DFT results

HSE06 gives an O vacancy near the interface of HfSiO4 on Si(001) (0.8 Å into the amorphous HfSiO4 from interface 1, the upper (001) face of Si against HfSiO4, at a site bonded to 2 Si) (remark: one site in one model; one charge is only metastable; a nearby site is lower; a lower state of another sort isn't counted; a lower structure may be missing; this method missed its lab check; includes rebonding) an offset ΔQ of the potential energy minima in the configuration coordinate diagram, +2/0 of 12.9 amu^½ Å.
DD-r2SCAN predicts that F_i–Ca_Hf in monoclinic HfO2 (net spin 0 μB at charge -1 and 1 μB at charge -2) (remark: the same atoms are lower as another defect; it has rearranged away from the named sites; one charge is never the lowest (negative U)) has a generalized coordinate change ΔQ, charge states -1/-2 of 4.21 amu^½ Å and a largest single-atom relaxation between charge states -1 and -2 of 0.54 angstrom.
DD-r2SCAN gives P on Si's site next to a vacancy of Si in α-quartz SiO2 (P3221) (net spin 1 μB at charge 0 and 0 μB at charge -1, in a metastable form at charge 0) a generalized coordinate change ΔQ, charge states 0/-1 of 2.07 amu^½ Å and a largest single-atom relaxation between charge states 0 and -1 of 0.17 angstrom.
HSE06 predicts that a B_N center in h-BN (P6_3/mmc) (net spin 0 μB at charge 0 and 1 μB at charge -1) has a generalized coordinate change ΔQ, charge states 0/-1 of 1.05 amu^½ Å and a largest single-atom relaxation between charge states 0 and -1 of 0.17 angstrom.
r2SCAN gives a Tc_Al center in wurtzite AlN (P6_3mc) (net spin 2 μB at charge +2 and 1 μB at charge +1) a generalized coordinate change ΔQ, charge states +2/+1 of 1.60 amu^½ Å and a largest single-atom relaxation between charge states +2 and +1 of 0.13 angstrom.
HSE06 predicts that an Ag_C center in diamond (C) (net spin 3 μB at charge 0 and 2 μB at charge -1) (remark: the spin is unsure) has a generalized coordinate change ΔQ, charge states 0/-1 of 0.94 amu^½ Å and a largest single-atom relaxation between charge states 0 and -1 of 0.08 angstrom.
HISS gives Ge on Al's site next to a vacancy of O in α-Al2O3 (R-3c) (net spin 0 μB at charge +1 and 1 μB at charge 0) a generalized coordinate change ΔQ, charge states +1/0 of 1.61 amu^½ Å and a largest single-atom relaxation between charge states +1 and 0 of 0.16 angstrom.
HISS gives As on N's site next to F on N's site in wurtzite GaN (P63mc) (net spin 0 μB at charge +2 and 1 μB at charge +1, in a metastable form at charge +2) (remark: one charge is never the lowest (negative U)) a generalized coordinate change ΔQ, charge states +2/+1 of 4.43 amu^½ Å and a largest single-atom relaxation between charge states +2 and +1 of 0.64 angstrom.
DD-r2SCAN predicts that Ti_Si–Ge_Si in 4H-SiC (on the hexagonal site of Si and the quasi-cubic site of Si, net spin 0 μB at charge 0 and 1 μB at charge -1) (remark: the pair isn't bound at some charges) has a generalized coordinate change ΔQ, charge states 0/-1 of 0.89 amu^½ Å and a largest single-atom relaxation between charge states 0 and -1 of 0.09 angstrom.
HSE06 predicts that V_O near the Al2O3/Ge(001) interface (6.0 Å into the amorphous Al2O3 from interface 2, the lower (001) face of Ge against Al2O3, at a site bonded to 3 Al) (remark: one site in one model; one charge is only metastable; includes a wider rearrangement of the stack; not converged with the cell's size; a lower structure may be missing; this method missed its lab check; includes rebonding) has an offset ΔQ of the potential energy minima in the configuration coordinate diagram, +2/+1 of 10.0 amu^½ Å.
HSE06 gives V_As–B_Ga in cubic GaAs (net spin 1 μB at charge 0 and 0 μB at charge -1, in a metastable form at charge 0) (remark: the same atoms are lower as another defect; the pair isn't bound at some charges) a generalized coordinate change ΔQ, charge states 0/-1 of 8.26 amu^½ Å and a largest single-atom relaxation between charge states 0 and -1 of 0.71 angstrom.
HSE06 predicts that a Ti_W center in 2H-WSe2 (P6_3/mmc) (net spin 1 μB at charge -1 and 0 μB at charge -2) (remark: an unsure charge correction) has a generalized coordinate change ΔQ, charge states -1/-2 of 1.13 amu^½ Å and a largest single-atom relaxation between charge states -1 and -2 of 0.04 angstrom.
HSE06 gives interstitial O near the interface of Al2O3 on Al0.25Ga0.75N(0001) (3.8 Å into the amorphous Al2O3 from interface 1, the Ga face, (0001), of Al0.25Ga0.75N against Al2O3, bonded to 2 Al + 1 O at charge 0, bonded to 3 Al at charge -2) (remark: one site in one model; a metastable level; this method missed its lab check; includes rebonding) an offset ΔQ of the potential energy minima in the configuration coordinate diagram, 0/-1 of 3.5 amu^½ Å.
r2SCAN gives an Os_Mg center in rock-salt MgO (net spin 3 μB at charge +3 and 2 μB at charge +2) a generalized coordinate change ΔQ, charge states +3/+2 of 1.01 amu^½ Å and a largest single-atom relaxation between charge states +3 and +2 of 0.09 angstrom.
DD-r2SCAN predicts that Fe on Zr's site in monoclinic ZrO2 (P21/c) (net spin 6 μB at charge +2 and 5 μB at charge +1) has a generalized coordinate change ΔQ, charge states +2/+1 of 2.47 amu^½ Å and a largest single-atom relaxation between charge states +2 and +1 of 0.13 angstrom.
HSE06 gives Y on Zr's site in HfZrO4 (Pc) (net spin 1 μB at charge 0 and 0 μB at charge -1) (remark: the same atoms are lower as another defect) a generalized coordinate change ΔQ, charge states 0/-1 of 3.01 amu^½ Å and a largest single-atom relaxation between charge states 0 and -1 of 0.17 angstrom.
DD-r2SCAN predicts that V_N–C_Si in β-Si3N4 (on the N site with 3 Si neighbours at a mean 1.73 Å, net spin 0 μB at charge +3 and 1 μB at charge +2) (remark: one charge is never the lowest (negative U)) has a generalized coordinate change ΔQ, charge states +3/+2 of 3.98 amu^½ Å and a largest single-atom relaxation between charge states +3 and +2 of 0.51 angstrom.
r2SCAN predicts that O_i–O_i in InGaZnO4 (P2/m) (with its cations ordered, net spin 0 μB at charge 0 and 1 μB at charge -1, in a metastable form at charge 0) (remark: it has rearranged away from the named sites; one charge is never the lowest (negative U); the pair isn't bound at some charges) has a generalized coordinate change ΔQ, charge states 0/-1 of 9.53 amu^½ Å and a largest single-atom relaxation between charge states 0 and -1 of 1.25 angstrom.
HSE06 predicts that Cl_i near the a-Al2O3/a-InGa3Zn2O8 interface (1.3 Å into the amorphous InGa3Zn2O8 from interface 2, bonded to 1 Ga + 1 In + 1 Zn at charge +1, bonded to 1 Ga + 1 Zn at charge -1) (remark: one site in one model; a metastable level; includes a wider rearrangement of the stack; the defect moves or rebonds away from this site; this method missed its lab check; includes rebonding) has an offset ΔQ of the potential energy minima in the configuration coordinate diagram, 0/-1 of 26.1 amu^½ Å.
HSE06 predicts that vanadium (V, which isn't a vacancy) on La's site in hexagonal La2O3 (P-3m1) (net spin 0 μB at charge +2 and 1 μB at charge +1) has a generalized coordinate change ΔQ, charge states +2/+1 of 2.99 amu^½ Å and a largest single-atom relaxation between charge states +2 and +1 of 0.19 angstrom.
HSE06 predicts that a Pb_Cd center in cubic CdTe (net spin 1 μB at charge +1 and 0 μB at charge 0) has a generalized coordinate change ΔQ, charge states +1/0 of 3.14 amu^½ Å and a largest single-atom relaxation between charge states +1 and 0 of 0.10 angstrom.
HSE06+D3(BJ) gives a near-interface hydrogen interstitial in a-Al2O3/ML-WSe2 (0.4 Å into the monolayer WSe2 from interface 2, bonded to 1 O at charge +1, bonded to 2 Al at charge -1) (remark: one site in one model; its depth differs with its charge; this method missed its lab check; includes rebonding) an offset ΔQ of the potential energy minima in the configuration coordinate diagram, +1/-1 of 8.9 amu^½ Å.
HSE06 gives interstitial O near the interface of amorphous ZrO2 on amorphous SiO2 (0.8 Å into the amorphous ZrO2 from interface 1, bonded to 2 O at charge +2, bonded to 3 Zr at charge -2) (remark: one site in one model; a metastable level; not converged with the cell's size; its depth differs with its charge; this method missed its lab check; includes rebonding) an offset ΔQ of the potential energy minima in the configuration coordinate diagram, +2/+1 of 17.9 amu^½ Å.
HSE06 gives carbon substituted for silicon near the interface of SiO2 with the (11-20) face of 4H-SiC (0.6 Å into the amorphous SiO2 from interface 2, at a site bonded to 1 C + 3 O) (remark: one site in one model; a metastable level; this method missed its lab check; includes rebonding) an offset ΔQ of the potential energy minima in the configuration coordinate diagram, +2/+1 of 9.7 amu^½ Å.